Computed values

Ni2In-type barium dihydride by r2SCAN+rVV10 -> calculated least direct gap 3.24 eV